amorphous InGaZnO4, Zn atom (neighbours O at 1.91, 1.94 and 1.98 Å; H at 1.71 Å; nearest metal Zn at 2.87 Å; 1.71 Å from the defect) at interstitial H (charge -1; as H on metal; nearest metals Zn at 1.7 Å, In at 1.9 Å, Zn at 2.7 Å, In at 2.9 Å and Ga at 3.3 Å) by DFT (r2SCAN) (remark: such values missed their lab check; a learned potential made the glass; usually not the lowest form at this charge; includes a lasting rearrangement of the glass) -> quadrupole coupling C_Q of ⁶⁷Zn 21.0 MHz, field-gradient asymmetry η 0.80
wurtzite GaN (P63mc), Au_{Ga} center, μ_tot(q = 0) = 2 μB, μ_tot(q = -1) = 1 μB by hybrid DFT (HSE06) (remark: such energies were too low in their lab check) -> vertical emission energy if radiative (electron capture at charge 0) 1.24 eV, vertical photoionization energy (electron release from charge -1) 2.13 eV, vertical emission energy if radiative (hole capture at charge -1) 1.08 eV, vertical photoionization energy (hole release from charge 0) 1.98 eV
bare (-111) surface of the monoclinic polymorph of HfO2, ordered monolayer of the sulfonic acid C10H5F17O3S (R-SO3H → RSO3* + H*, R = 1H,1H,2H,2H-perfluorodecyl, H* on a surface anion), surface density 2.29 molecules per nm², 1 in each cell by BEEF-vdW on rev-vdW-DF2 geometries (remark: this kind of calculation missed its lab check; such changes were mostly too negative) -> change in work function on coating (the step in the vacuum level, with no band bending) -0.26 eV
Si(111) capped by a monolayer of H, one on each topmost Si, etch step (*Si)3SiF + F(g) → (*Si)2SiF2 + *Si• (F• breaking the Si-Si back bond), surface unit cell of 1.15 nm² by r2SCAN+rVV10 (remark: not checked against measurements) -> reaction energy (from the separated reactants to the product) -3.54 eV
hydroxylated wurtzite ZnO(0001), with 5.6 bridging OH per nm², reaction SiMe3(NMe2) → SiMe3* + NMe2* (SiMe3(NMe2) = (dimethylamino)trimethylsilane), 1.08 nm² cell, gas at 10 Pa by transition-state theory on optB88-vdW//r2SCAN+rVV10 (remark: r2SCAN+rVV10 missed its lab check on sticking probabilities; other bonds change too; the polar slab has an unscreened field; the saddle may be that of another motion) -> log10 of the reverse rate constant in s⁻¹ (250 °C) -1.9
clean Ru(0001) surface, H2O adsorbed on a full inhibitor layer of hexamethyldisilazane (bound by SiMe3(NHSiMe3) → Si2C6H18N* + ½ H2; 1.9 per nm²), 1.57 nm² surface unit cell by r2SCAN+rVV10 -> shortest distance from the molecule's O to the surface's Ru 2.23 Å, shortest distance from the molecule's H to the surface's N 1.71 Å, elongation of the molecule's most stretched O-H bond on adsorption 5 %, net Bader charge of the adsorbed molecule -0.02 e
a shorted capacitor of wurtzite Ga0.67Sc0.33N (0001) between N-ended TiN(111) electrodes, 8 cation planes thick, ordered alloy with zigzag chains of the rarer cation, rock-salt TiN strained to fit the film, abrupt single-domain model by r2SCAN+rVV10 (remark: not checked against measurements) -> lower principal strain of the electrode to fit the film (positive if tensile) -4.1 %, higher principal strain of the electrode to fit the film (positive if tensile) -4.1 %
Ge-terminated Si(001)-(2×1), clean apart from the reaction site, with Ge as the top atomic layer, reaction BH2* → BH* + H* (decomposition of an adsorbed fragment; the group's H moves to a surface Ge atom that is three or more bonds from its site, and its B atom bonds to a surface Ge atom that is bonded to its site) at the two atoms of one dimer (Ge-BH2 and Ge-H), surface cell area 2.36 nm² by r2SCAN+rVV10 (remark: the surface rearranged as it relaxed) -> H-Ge distance at the transition state (a bond that the reaction forms) 1.71 Å, B-Ge distance at the transition state (a bond that the reaction forms) 2.04 Å, B-H distance at the transition state (a bond that the reaction breaks) 1.93 Å, lower bound on the transition state's imaginary frequency 879 cm-1
Cl in place of one Al atom 5.4 Å below the Al-terminated Al3Ti(110) surface by RPBE on rescaled rev-vdW-DF2 geometries (remark: the same calculation in rev-vdW-DF2 missed its lab check on pure metals) -> substitution energy (Cl taken from gaseous HCl minus ½ H2, Al returned to solid Al) 2.82 eV
unsaturated bond on three-coordinate Si (nearest neighbors Ge, O and Si) near the boundary between SiO2 and the (001) face of Si0.5Ge0.5 strained to the lattice parameter of Si, 0.7 Å into the Si0.5Ge0.5 from interface 2, total charge +1, reaction: among the atoms of Si-H + H in a bond of the channel, a step that breaks Si-H and Si-H and forms Si-Si and H-H by hybrid DFT (HSE06) (remark: one path at one site in one model; a more direct path may be much lower; the H2 is bound to the site; this method missed its lab check) -> forward barrier 1.06 eV, reverse barrier 0.67 eV
reaction Rh(Cp)* → Rh(cyclo[CCHCHCHCH])* + H* on Rh(211) by r2SCAN+rVV10//rev-vdW-DF2 (remark: the same calculation in rev-vdW-DF2 missed its lab check; the slab's lower magnetic state isn't used) -> activation barrier from the adsorbed reactant 1.05 eV
clean Mo(110) surface, reaction SiH3(NiPr2) → SiH2(NiPr2)* + H* (SiH3(NiPr2) = (diisopropylamino)silane) at a full inhibitor layer of (dimethylamino)trimethylsilane (bound by SiMe3(NMe2) → SiC5H14N* + ½ H2; 2.0 per nm²), less one molecule per cell,, 1.54 nm² surface unit cell, gas-phase pressure of 10 Pa by transition-state theory on rev-vdW-DF2//r2SCAN+rVV10 (remark: not checked against measurements; an upper limit; with estimated vibrations) -> log10 of the reaction probability per collision (250 °C) 0.0
free pair of neutral molybdenum and technetium atoms, lowest-energy electronic solution found, head-on encounter, energy as ECM by scalar-relativistic MP2 (remark: not checked against measurements) -> distance of closest approach (at 100 eV) 1.104 Å, distance of closest approach (at 300 eV) 0.902 Å, distance of closest approach (at 1000 eV) 0.675 Å, distance of closest approach (at 3000 eV) 0.4784 Å
the second intermediate in the aqueous cleavage of the Si-O bond of Si(CH3)(OH)2-OH (a cluster model of a low-k organosilicate) by HF2⁻, 3 further explicit waters, etchant at 1 mol/L, associative path; at this point: adduct by B3LYP-D4/C-PCM -> Si-O distance (bond to the leaving group) 1.688 Å, Si-F distance (new bond) 1.732 Å, angle between the new bond and the bond to the leaving group 92 degrees
amorphous Al2O3 surface bearing 7.2 OH groups per nm², Mo(CO)6 adsorbed on a full inhibitor layer of pivalic acid (bound by tBuCOOH + OH* → C5H9O2* + H2O; 3.6 per nm²), less one molecule per cell,, 1.11 nm² surface unit cell by transition-state theory on r2SCAN+rVV10 (remark: not checked against measurements; one patch of a glass that a learned potential made; the slab has a lower form; with estimated vibrations) -> Arrhenius activation energy of molecular desorption (250 °C) 0.40 eV, log10 of the prefactor of molecular desorption in s⁻¹ (250 °C) 16.4, log10 of the rate constant of molecular desorption in s⁻¹ (150 °C) 11.6, log10 of the rate constant of molecular desorption in s⁻¹ (250 °C) 12.5
a-Si3N4 with 4.3 NH2/nm² and 4.3 NH/nm², reaction [C5H7O2]* + Mo(NtBu)2(NMe2)2 → NMe2* + [C5H7O2]Mo(NtBu)2(NMe2) (Mo(NtBu)2(NMe2)2 = bis(tert-butylimido)bis(dimethylamido)molybdenum) at a full inhibitor layer of acetylacetone (enol) (bound by Hacac + NH2* → C5H7O2* + NH3; 3.4 per nm²), 1.16 nm² surface unit cell by rev-vdW-DF2//r2SCAN+rVV10 (remark: not checked against measurements; from a constrained structure, not a true saddle; its edge-sharing tetrahedra may be unusually reactive; one patch of a glass that a learned potential made; the slab has a lower form) -> transition-state energy (relative to the separated reactants) 4.92 eV
H2S adsorbed on fluorinated MgO(111), with 13.1 bridging F per nm², adsorbed as the whole molecule, 1.09 per square nanometre by r2SCAN+rVV10 -> net Bader charge on the adsorbate 0.01 e, vacuum level shift on adsorption -0.08 eV
polar orthorhombic HfO2 (space group 29) with cation-site In at 6.25% and compensating O vacancies on 1.56% of the O sublattice, stress-free, single Hf30In2O63 special quasirandom structure, collective polarization reversal through the nonpolar tetragonal intermediate by DFT (r2SCAN) (remark: the same calculation in r2SCAN+rVV10 missed its lab check; real films switch at far lower fields) -> intrinsic coercive field from the path's steepest slope (forward) 16.1 MV/cm, intrinsic coercive field from the path's steepest slope (backward) 16.3 MV/cm
oxygen vacancy in amorphous In–Zn–O (In:Zn = 1:5), 150-atom cell, configuration 4, Fermi energy at the conduction band edge, ½O2 reference by hybrid DFT (HSE06) (remark: a learned potential made the glass; not checked against measurements; corrected for the glass's own relaxation) -> formation energy at the most stable site (charge +2) 1.72 eV, formation energy at the most stable site (charge 0) 2.74 eV
Zr/1H-MoS2 free-standing monolayer with one S2 double vacancy, both S atoms of a column removed (one Zr atom) by r2SCAN+rVV10 (remark: this method missed its lab check) -> binding energy (at its deepest site, against the free atom, positive if bound) 6.27 eV, energy relative to the free atom (at the transition state for passing through) -2.15 eV, energy relative to bulk Zr (at its deepest site) -0.31 eV, energy relative to bulk Zr (at the transition state for passing through) 3.80 eV, energy relative to an adatom on the pristine sheet (at its deepest site) -3.31 eV, energy relative to an adatom on the pristine sheet (at the transition state for passing through) 0.81 eV
a 2-atom Pt cluster on Pt(111), unreacted with the surface by RPBE (remark: the same calculation in r2SCAN+rVV10 missed its lab check) -> energy of the heaped or upright form less the flat-lying form 1.62 eV
clean W(110) surface, tricarbonyl(cycloheptatriene)molybdenum adsorbed on a full inhibitor layer of acetylacetone (enol) (bound by Hacac → C5H7O2* + ½ H2; 2.7 per nm²), less one molecule per cell,, 1.48 nm² surface unit cell by transition-state theory on rev-vdW-DF2//r2SCAN+rVV10 (remark: not checked against measurements; with estimated vibrations) -> Arrhenius activation energy of molecular desorption (250 °C) 3.78 eV, log10 of the rate constant of molecular desorption in s⁻¹ (150 °C) -23.5, log10 of the rate constant of molecular desorption in s⁻¹ (250 °C) -14.8, log10 of the rate constant of molecular desorption in s⁻¹ (350 °C) -9.0
wurtzite AlN with Mg on 25% of the cation sites and Ta on 12.5% of the cation sites, (0001) film at -1% biaxial strain, one quasi-random Al30Mg12Ta6N48 cell, single domain by r2SCAN+rVV10 (remark: this method missed its lab check) -> piezoelectric constant d33,f of a clamped film (along its normal) 6.75 pm/V
bixbyite In2O3, Mo_{In}–C_{O} pair, charge +3, C1 symmetry, local vibrational mode: the 2nd highest of 2 by DFT (r2SCAN) -> share of the mode's kinetic energy (on the defect's C) 0.56, share of the mode's kinetic energy (on an O 1.33 Å from the defect's C) 0.12, share of the mode's kinetic energy (on a nearby O) 0.12, share of the mode's kinetic energy (on a Mo 1.82 Å from the defect's C) 0.02, angle of the motion from a ⟨110⟩ direction (for the defect's C) 18 degrees
CBr⁻ formation by electron attachment to gas-phase CFBr with loss of a neutral fluorine atom by ωB97M-V//ωB97X-D3(BJ) (remark: not checked against measurements) -> thermochemical threshold energy at 0 K 3.62 eV
gaseous VI4⁺, singlet, cation of: vanadium tetraiodide by ωB97X-D3(BJ) -> Hirshfeld charge on the V atom 0.13 e, Hirshfeld charge on each I atom 0.22 e
AlMe2Cl adsorbed on α-cristobalite SiO2(101) with 4.9 NH2 per nm², adsorbed as the whole molecule, 0.61 per square nanometre by CCSD(T)-corrected RPA+rSE//r2SCAN+rVV10 (remark: not checked against measurements; counts from the monomer, though the vapour can be largely dimers; the surface is metastable, as it has a lower form) -> adsorption energy (negative if bound) -1.72 eV
wurtzite AlN (P63mc), Al on N's site, charge +2 by DFT (r2SCAN) (remark: such values missed their lab check, which had only other elements) -> initial-state Al 2p binding-energy shift from the perfect crystal (one atom 3.4 Å from the defect's centre, the lower in value of 2 sorts there) 0.84 eV, initial-state Al 2p binding-energy shift from the perfect crystal (one atom 3.4 Å from the defect's centre, the higher in value of 2 sorts there) 1.12 eV, initial-state Al 2p binding-energy shift from the perfect crystal (one atom 4.4 Å from the defect's centre, the lower in value of 2 sorts there) 1.28 eV, initial-state Al 2p binding-energy shift from the perfect crystal (one atom 4.4 Å from the defect's centre, the higher in value of 2 sorts there) 1.55 eV
C (Fd-3m), V_{C} center, μ_tot(q = +1) = 1 μB, μ_tot(q = 0) = 0 μB by hybrid DFT (HSE06) (remark: the spin is unsure; may be a broken-symmetry spin state; such energies were too low in their lab check) -> vertical emission energy if radiative (electron capture at charge +1) 4.42 eV, vertical photoionization energy (electron release from charge 0) 4.63 eV, vertical emission energy if radiative (hole capture at charge 0) 0.66 eV, vertical photoionization energy (hole release from charge +1) 0.87 eV
appearance of I⁺ from gaseous SiH2I2 under electron impact (co-products: SiH2I + 2 e⁻) by r2SCAN-D4//ωB97X-D3(BJ) (remark: not checked against measurements) -> thermochemical threshold energy at 0 K 13.34 eV
CHC(O)CH2O on Cu(111) by rev-vdW-DF2 -> net Bader charge on the adsorbate -1.39 e, work function change on adsorption (one adsorbate per 0.9 nm²) -0.28 eV, highest harmonic wavenumber of the adsorbate 2971 cm-1
(001)-oriented polar orthorhombic HfO2 (space group Pca2_1) between short-circuited boron-terminated ZrB2(0001) electrodes, film: 8 cation layers, single domain, electrodes: AlB2-type ZrB2 strained to film, interfaces: abrupt, polarization reference: cubic fluorite by HSE06 band edges on the r2SCAN+rVV10 line-up (remark: this method missed its lab check) -> electron barrier (interface that the polarization points away from) 2.87 eV, electron barrier (interface that the polarization points toward) 3.60 eV, hole barrier (interface that the polarization points away from) 3.38 eV, hole barrier (interface that the polarization points toward) 2.65 eV